{"formula": "a-Al2O3 slab with 7.2 surface OH per nm²", "case": "reaction BCl3 → BCl2* + Cl*, surface cell area 1.11 nm², p = 10 Pa", "xc": "transition-state theory on HSE06-D3(BJ)//r²SCAN+rVV10", "remark": "r2SCAN+rVV10 missed its lab check on sticking probabilities; includes a surface proton's move; one patch of a glass that a learned potential made; other bonds change too; the slab has a lower form", "base-10 logarithm of the unimolecular rate constant from the adsorbed state in s⁻¹ at 250 °C": 8.3}
{"formula": "a-SiO2 slab with 4.1 surface OH per nm²", "case": "reaction O-[C6H15Si]* + Hf(NMe2)4 → O-Hf(NMe2)3* + [C6H15Si]NMe2 (Hf(NMe2)4 = tetrakis(dimethylamido)hafnium) at a full inhibitor layer of butyl(dimethylamino)dimethylsilane (bound by SiMe2(nBu)(NMe2) + H* → SiC6H15* + C2H7N; 2.1 per nm²), surface cell area 1.45 nm², p = 10 Pa", "xc": "transition-state theory on ωB97M-V//r²SCAN+rVV10", "remark": "not checked against measurements; from a constrained structure, not a true saddle; one patch of a glass that a learned potential made; the slab has a lower form; the true top may be higher; with estimated vibrations", "base-10 logarithm of the unimolecular rate constant from the adsorbed state in s⁻¹ at 250 °C": -6.0}
{"formula": "amorphous TiO2 with 4.1 OH per nm²", "case": "reaction Si(nPr)(OMe)3 → Si(nPr)(OMe)2* + OMe* (Si(nPr)(OMe)3 = trimethoxy(propyl)silane), 1.46 nm² cell, gas at 10 Pa", "xc": "transition-state theory on optB88-vdW//r²SCAN+rVV10", "remark": "r2SCAN+rVV10 missed its lab check on sticking probabilities; one patch of a glass that a learned potential made", "base-10 logarithm of the unimolecular rate constant from the adsorbed state in s⁻¹ at 250 °C": 7.2}
{"formula": "β-Si3N4(0001) with 6.0 OH/nm² and 6.0 NH/nm²", "case": "reaction N-H* + RuCp2 → N-Ru(C5H5)* + CpH (RuCp2 = bis(cyclopentadienyl)ruthenium), surface cell area 1.50 nm², p = 10 Pa", "xc": "transition-state theory on rev-vdW-DF2//r²SCAN+rVV10", "remark": "this method missed its lab check on sticking probabilities; a higher saddle may lie on the way; a lower path may exist; a structure isn't fully relaxed; the slab has a lower form; with estimated vibrations", "base-10 logarithm of the unimolecular rate constant from the adsorbed state in s⁻¹ at 250 °C": -13.4}